Task: estimate the DFT (PBE) result for ordered Hf0.5Zr0.5Se2 in P-4m2, no. 115.
Answer: volume per atom 24.1 Å³ per atom

Q: What does SevenNet-0 (machine-learned potential) give for Pb2TiSnO6 in Pmm2?
A: The volume per atom is 13.8 Å³ per atom.

Task: estimate the DFT (PBE) result for NbTaSi in P3m1, no. 156 (remark: doubtful).
Answer: ħω_p,c 4.135 eV, direction-averaged ρλ 13.44 10⁻¹⁶ Ω m² and out-of-plane (c-axis) ρλ product 17.58 10⁻¹⁶ Ω m²

Q: What does r²SCAN+D3(BJ) give for InB7N8 in P-6m2, no. 187?
A: The volume per atom is 10.7 Å³ per atom.

Q: What does HSE06 hybrid DFT give for CdSe (cadmium selenide) in F-43m, no. 216 (in the CdS lattice)?
A: The theoretical E_g (direct) is 1.532 eV.
In the lab, unstrained CdSe (sphalerite, F-43m) shows a band gap of 1.7 eV (300 K, direct).

Q: What does rev-vdW-DF2 give for Mg3SSeTe in P3m1, no. 156?
A: The electron effective mass is 0.21 m_0.

Q: What does HSE06 hybrid DFT give for CoYKO3 in Imm2, no. 44?
A: The maximum atom-resolved spin moment is 0.902 Bohr magnetons.

Q: What does MACE-MPA-0 (machine-learned potential) give for Pt2CoRuSi8 in P4mm, no. 99?
A: The volume per atom is 15.2 Å³ per atom.

Task: estimate the r²SCAN0 result for Li4PCl in R-3m, no. 166 ((0001) biaxial strain, ε_∥ = +2%, ε_⊥ = 0).
Answer: theoretical band-gap energy 2.41 eV

Q: What does revTPSS give for pyrochroite MnH2O2 (remark: not the ground state)?
A: The electron effective mass is 0.38 m_0.

Q: What does PBE0@PBE give for ordered W0.5Mo0.5Te2 in P-6m2, no. 187?
A: The theoretical band-gap energy is 1.80 eV.

Task: estimate the r2SCAN meta-GGA result for TiOsP in P-62m (-3% biaxial strain in the (10-10) plane, other dimensions held) (remark: doubtful: the average over energy may be far from the value at the Fermi level itself, and can even change the other way).
Answer: electronic density of states near the Fermi level (within about 0.2 eV) 0.646 states/eV per atom

Q: What does PBE+D3(BJ) give for LiInO2 (lithium indium oxide) in P4/nmm, no. 129 (under biaxial strain of +0.75% in the (001) plane)?
A: The strain energy per atom is 0.469 meV per atom and the mean biaxial stress (tension positive) is 1.200 GPa.

Q: What does r2SCAN meta-GGA give for Al2GaBAs4 in Pm, no. 6?
A: The electron effective mass is 0.20 m_0.

Q: What does SevenNet-l3i5 (machine-learned potential) give for a freestanding sheet of Bi2Te3 (bismuth telluride) (+2% in-plane biaxial strain)?
A: The strain energy per atom is 4.070 meV per atom and the average in-plane stress (tensile positive) is 0.927 N/m.

Task: estimate the DFT (PBEsol) result for Ga5AlN6 in Cm (-2.4% biaxial strain in the (001) plane).
Answer: volume per atom 10.9 Å³ per atom

Q: What does r2SCAN meta-GGA give for Mn4Li12SO11 in Amm2, no. 38 (under biaxial strain of +3% in the (010) plane) (remark: not the ground state)?
A: The net magnetization is 0.57 Bohr magnetons per atom.

Task: estimate the HSE06 hybrid DFT result for GeSi5 in P-6m2, no. 187.
Answer: theoretical E_g (direct) 1.511 eV

Q: What does DFT (PBE) give for TaGaBa4O8 in C2/m, no. 12 (under uniaxial strain of +3.6% in the [100] direction, other dimensions fixed) (remark: doubtful)?
A: The electron effective mass is 1.50 m_0.

Task: estimate the DFT-LDA result for HgSrAsBr in Pmm2, no. 25 (remark: doubtful: it relaxed to a cell whose proportions differ from the given one's by over 8%).
Answer: theoretical band-gap energy 0.00 eV

Q: What does DFT (PBE) give for ordered Cs0.5Rb0.5SnCl3 in P4/mmm, no. 123 (in the CsRbSn2Br6 lattice)?
A: The nearest-neighbor distance averaged over all atoms is 3.179 angstrom and the mean Cl-site bond distance (CN = 2) is 2.948 angstrom.

Task: estimate the DFT (PBEsol) result for 2H-copper indium oxide (under biaxial strain of -2.4% in the (0001) plane).
Answer: lowest ω_opt(Γ) (< 0 if imaginary) 36.77 cm-1

Q: What does PET-OMAD-S (machine-learned potential) give for Pd3La3TlGa2 in P-6?
A: The volume per atom is 22.0 Å³ per atom.

Task: estimate the DFT (PBE) result for tetragonal Ruddlesden-Popper Hf2Sr3O7 in I4/mmm, no. 139 (pressurized to 2.5 GPa).
Answer: unit-cell parameter a 4.107 angstrom, c lattice constant 20.90 angstrom, calculated density 6.896 g cm⁻³, nearest-neighbor distance averaged over all atoms 2.187 angstrom, shortest Hf–neighbor distance in the first coordination shell 2.054 angstrom and longest Hf–X distance (X = first-shell neighbor) 2.082 angstrom

Q: What does DFT (PBE) give for Fe2CoPdNi4 in C2/m?
A: The unit-cell parameter a is 7.142 angstrom, the cell length b is 7.193 angstrom, the c lattice constant is 5.110 angstrom, the calculated density is 9.038 g cm⁻³, the nearest-neighbor distance averaged over all atoms is 2.534 angstrom and the angle between the a and c axes of the conventional cell is 134.2 deg.

Task: estimate the rev-vdW-DF2 result for PbZnS2 in Cm (remark: doubtful).
Answer: electron effective mass 0.46 m_0

Task: estimate the r2SCAN meta-GGA result for Al3Ga2N2As3 in Cm, no. 8 (remark: doubtful: it includes the strain energy of another functional's geometry).
Answer: formation energy per atom -0.55 eV per atom

Q: What does PBE+D3(BJ) give for BeCd2S2Se in P3m1, no. 156?
A: The volume per atom is 22.1 Å³ per atom.

Q: What does DFT (PBEsol) give for GaIn5As5Sb in P3m1, no. 156?
A: The bulk modulus B is 54 GPa.

Q: What does HSE06@PBE give for ordered Ba0.5Sr0.5HfO3 in P4/mmm, no. 123 (pressurized to 9 GPa)?
A: The theoretical E_g (direct) is 5.736 eV.

Task: estimate the HSE06 hybrid DFT result for Cr2ScCuSe6 in R3, no. 146 (in the CuAlCr2Se6 lattice).
Answer: net magnetization 0.49 Bohr magnetons per atom

Q: What does r2SCAN meta-GGA give for MgKCsSe2 in P-4m2, no. 115 (pressurized to 3 GPa)?
A: The volume per atom is 31.2 Å³ per atom.